At the transition-state theory on HSE06-D3(BJ)//r2SCAN+rVV10 level, the reaction O-H* + Ru(C6H6)(chd) → O-Ru(C6H6)(chd·H)* (Ru(C6H6)(chd) = (benzene)(1,3-cyclohexadiene)ruthenium) at a full inhibitor layer of acetic acid (bound by AcOH + OH* → C2H3O2* + H2O; 3.4 per nm²), less one molecule per cell, on amorphous SiO2 surface bearing 4.1 OH groups per nm² (1.45 nm² periodic slab, gas held at 10 Pa) (remark: not checked against measurements; a spectator ligand has slipped on or left its metal; an unconfirmed saddle; one patch of a glass that a learned potential made; the product can fall back, so it assumes a further step that takes 1 s; the slab has a lower form; with estimated vibrations) shows a log10 of the net rate per site in s⁻¹, ignoring competing reactions (150 °C) of -21.1, a log10 of the net rate per site in s⁻¹, ignoring competing reactions (250 °C) of -20.0 and a log10 of the net rate per site in s⁻¹, ignoring competing reactions (350 °C) of -19.2.
According to HSE06 on r2SCAN geometries, an O atom (bonded to 1 In and 2 Ga at 1.82 to 2.15 Å) in amorphous phase of In-Ga-Zn-O with 2:2:1 cation stoichiometry (defect-free, melt-quenched sample 5) (remark: such values missed their lab check; a learned potential made the glass) has a quadrupole coupling C_Q of ¹⁷O of 5.46 MHz.
At the rev-vdW-DF2 level, subsurface interstitial C under the Si-terminated PtSi(011) surface (axes b < a < c, 1.3 C atoms/nm², most stable site 2.37 to 4.73 Å deep) shows a largest displacement of a host atom of 0.98 Å and a strain energy of the host lattice of 2.21 eV.
At the DFT-r2SCAN level, an N vacancy near the Si3N4/polar-Al0.25Ga0.75N interfaces (depth 5.3 Å in a-Si3N4 from interface 2 with the N face (000-1) of Al0.25Ga0.75N, site with 3 Si neighbours, EF = EV(Al0.25Ga0.75N), referenced to isolated N2 molecules) (remark: one site in one model; includes a wider rearrangement of the stack; not converged with the cell's size; not checked against measurements) shows a formation energy (charge +3) of -3.52 eV.
At the ωB97M-V//ωB97X-D3(BJ) level, Rh(Me-amd)(CO) + SiH4 → RhH(Me-amd)(SiH3)(CO) (oxidative addition, gas phase) (Me-amd: N,N'-dimethylacetamidinate) (remark: this method missed its lab check on transition metals' reaction enthalpies; the bond is only partly broken in the product) shows a reaction enthalpy at 298 K of -155.1 kJ/mol, a Gibbs energy of reaction at 100 °C and 1 bar of -98.8 kJ/mol, a Gibbs energy of reaction at 200 °C and 1 bar of -83.5 kJ/mol, a Gibbs energy of reaction at 300 °C and 1 bar of -68.4 kJ/mol and a Gibbs energy of reaction at 400 °C and 1 bar of -53.4 kJ/mol.
At the HISS + transition-state theory with r2SCAN prefactors level, an O vacancy in amorphous InGaZnO4 of low density (4.75 g/cm³) (168-atom sample no. 7) (remark: a learned potential made the glass; not checked against measurements) shows a log10 of the defect's diffusivity in cm²/s (charge +2, at 100 °C) of -26.1, a log10 of the defect's diffusivity in cm²/s (charge +2, at 200 °C) of -21.3, a log10 of the defect's diffusivity in cm²/s (charge +2, at 300 °C) of -18.1 and a log10 of the defect's diffusivity in cm²/s (charge +2, at 400 °C) of -15.9.
At the ωB97M-V/SMD//B3LYP-D4 with 12 explicit outer waters level, [AsO2(H3SiO4)(OH)]- (solvent: water) (tetrahedral, singlet, ligand bound by 1 O, protonated at O ×3; ligand, in any protonation state: silicate) shows a total intrinsic atomic orbital charge on the outer waters of -0.11 e.
According to PBEsol + Boltzmann transport with electron-phonon scattering, 9R Li has a phonon-limited resistivity at 295 K (along a) of 10.2 μΩ cm, a phonon-limited resistivity at 295 K (along c) of 9.72 μΩ cm, a phonon-limited resistivity at 295 K (from the conductivity's mean over directions) of 10.1 μΩ cm and an electron mean free path at 295 K, as ρλ over the phonon-limited resistivity of 9.55 nm.
According to DFT-r2SCAN, an extra Rh atom in amorphous Ni55W45 (relaxed from the largest voids, mean over sites) (remark: a learned potential made the glass) has a Bader charge of Rh (at the easiest hop's saddle) of -0.62 e, a Bader volume of Rh (at the easiest hop's saddle) of 15.7 Å³, a magnetic moment of Rh (at the easiest hop's saddle) of 0.0 μB and a distance from Rh to its nearest atom (at the easiest hop's saddle) of 2.31 Å.
At the r2SCAN ΔSCF on r2SCAN+rVV10 geometries level, a C atom (in C5H5Mg; bonded to H, 2 C and Mg; one of 5 alike) of reacted MgCp2 (split into C5H5Mg (on Rh) and C5H5 (on Rh)) on uncovered (111) face of rhodium (at a coverage of 1.01/nm²) (remark: not checked against measurements; other products may be lower; a charge-transfer final state, so the main line may lie higher) shows a core-level C 1s binding-energy shift (relative to C bonded to H, 2 C and Mg in gaseous MgCp2, after adding the adsorbate-free surface's work function) of -0.68 eV and a final-state (screening) part of the C 1s shift (relative to C bonded to H, 2 C and Mg in gaseous MgCp2, after adding the adsorbate-free surface's work function) of -1.55 eV.
At the transition-state theory on optB88-vdW//r2SCAN+rVV10 level, the reaction HfCpCl3 → Hf(C5H5)Cl2* + Cl* (with one of the surface's OH pulled off it and onto the Hf in the product's settled form; HfCpCl3 = trichloro(cyclopentadienyl)hafnium) on amorphous Al2O3 surface bearing 7.2 OH groups per nm² (1.11 nm² periodic slab, gas held at 10 Pa) (remark: r2SCAN+rVV10 missed its lab check on sticking probabilities; includes a surface proton's move; one patch of a glass that a learned potential made; other bonds change too; the saddle may be that of another motion; the slab has a lower form) shows a log10 of the rate constant of the reaction from the adsorbed state in s⁻¹ (250 °C) of 2.5.
According to r2SCAN+rVV10, Hf(OtBu)4 adsorbed on Mo(110), with half a layer of O in threefold hollows (2×1) (coverage 0.55 per nm², intact) (remark: at best metastable, as a reacted form is lower in r2SCAN+rVV10) has a shortest bond from adsorbate O to surface Mo of 2.30 Å, a shortest bond from adsorbate Hf to surface O of 2.10 Å, a largest change in Hf-O bond length on adsorption of 0.305 Å, a largest change in C-O bond length on adsorption of 0.059 Å and a largest change in C-C bond length on adsorption of -0.014 Å.
At the r2SCAN+rVV10 level, the reaction Si-CH3 + H2 → Si-H + CH4 of one molecule with one Si-CH3 bond in a-SiCN:H with 39 at.% H (modeled as Si36N22C28H54) (at one 1.87 Å bond picked for a low transition state, with the attacked Si bonded to 2 N and 2 C, and the leaving C to 3 H and 1 Si at angles of 109°, 110° and 114° to the bond, before the molecule comes) (remark: the glass is a bond-switching model) shows a Bader charge of the attacked Si of 2.90 e and a Bader charge of the leaving C of -0.70 e.
At the RPBE//rev-vdW-DF2 level, splitting of CH2CCH2* into co-products CH2C* and CH2* on the (111) face of copper (remark: not checked against measurements) shows a reaction energy (each species adsorbed separately) of 1.06 eV.
At the RPBE//r2SCAN+rVV10 level, the reaction Ga(CH3)3(g) → Ga(CH3)2* + CH3* (dissociative adsorption; Ga(CH3)2 goes to the N atom and CH3 to the In atom) at two bonded surface atoms (bare In and bare N) on clean InN(10-10) surface (in-plane supercell area 1.61 nm²) (remark: r2SCAN+rVV10 missed its lab check on barriers) shows an activation barrier (from the adsorbed state) of 0.06 eV, a transition-state energy (relative to the separated reactants) of -0.37 eV and a reverse barrier of 0.92 eV.
At the r2SCAN molecular dynamics level, a primary knock-on oxygen atom in HfO2 (monoclinic baddeleyite lattice (a < b < c, β = 99°), single 20.6 eV recoil of an atom with 4-fold Hf coordination, simulation box of 192 atoms at 0 K, initial velocity roughly 3° from [001] and 50° from the vector to a bonded neighbor, along a line passing 0.2 Å from the O atom 2.6 Å in front) (remark: may be off, as a trajectory didn't conserve energy well) shows a time of the highest potential energy of 99.7 fs, a distance of the struck atom from its site (at the highest potential energy) of 2.36 Å, a closest Hf-Hf approach in the cell of 2.87 Å, a closest Hf-O approach in the cell of 1.70 Å and a closest O-O approach in the cell of 1.31 Å.
At the rev-vdW-DF2 level, antiparallel bilayer SnSe2 halfway between the AbC AcB and AbC BaC stackings (stacking written from the bottom layer up, anion sites capitalized, field-effect doping with two symmetric gates, 300 K electronic temperature, no relaxation upon doping) (remark: not checked against measurements) shows an electronic free energy relative to AbC AcB stacking with 3×10¹³ electrons per cm² of 21.69 meV per unit cell.
According to LAK on r2SCAN geometries, an In atom (bonded to 5 O at 2.12 to 2.24 Å) in amorphous indium zinc oxide with an atomic In:Zn ratio of 1:5 (defect-free, melt-quenched sample 1) (remark: such values missed their lab check, which had only other elements; a learned potential made the glass) has a quadrupole coupling C_Q of ¹¹⁵In of -153 MHz.
According to RPBE, Ti3SiC2 MAX phase (remark: not checked against measurements) has an electron-phonon coupling constant λ of 0.320, a transport electron-phonon coupling constant λ_tr (along a) of 0.358, a transport electron-phonon coupling constant λ_tr (along c) of 0.368 and a logarithmic average phonon energy ω_log of 29.8 meV.
At the ωB97X-D3(BJ) level, the gas-phase transition state [MoF6···SiH3NHSiH3]‡ leading to Mo(N(SiH3)2)F5 + HF (singlet path; second reactant: a molecular model of an imide bridge; surface modeled: silicon nitride) shows a Mo-F distance (breaking bond) of 2.29 Å, a Mo-F Mayer bond order (breaking bond) of 0.48, a H-N distance (breaking bond) of 1.39 Å, a H-N Mayer bond order (breaking bond) of 0.26, a Mo-N distance (forming bond) of 2.06 Å and a Mo-N Mayer bond order (forming bond) of 0.84.
At the DFT-PBEsol level, an isolated 0.9 nm thick (111) slab of Pt [Fm-3m] (number of atomic layers N = 4) (remark: not checked against measurements) shows an excess energy over the bulk crystal (0 K) of 0.377 eV/atom and an excess energy per nominal surface area (0 K) of 1.82 J/m².
At the r2SCAN+rVV10 level, a KNbO3(001) thin-film capacitor (polar tetragonal P4mm phase) with TiC(001) electrodes at zero bias (short circuit) (16 cation planes thick, ending in NbO2 below and KO above, rock-salt TiC strained to fit the film, abrupt single-domain model) (remark: not checked against measurements; the electrode is strained by up to 8.1%; sensitive to the k-mesh; carriers spilled into the film in r2SCAN+rVV10, so barriers and fields reflect a pinned band edge, not the interface; such voltages were far off in lab checks, mostly with the wrong sign) shows a built-in voltage (top electron barrier minus bottom, at zero displacement field) of 0.19 V.
At the DFT (LDA) level, an antiparallel bilayer of SnSe2 on HfSe2 midway between AbC AcB and AbC BaC stacking (sites lettered from the bottom, anions in capitals, strained to a common lattice) (remark: not checked against measurements) shows an energy relative to AbC AcB stacking of 23.14 meV per unit cell, an interlayer spacing between the facing atomic planes of 3.025 Å and an electrostatic potential step (vacuum above minus below) of 8.6 mV.
According to ωB97M-V//ωB97X-D3(BJ), ion-pair production in the gas phase (e + Mo(CO)2 → CO⁺ + Mo(CO)⁻ + e) (remark: not checked against measurements; a ground state's spin is unsure; spin-contaminated) has a thermochemical threshold energy at 0 K of 14.94 eV.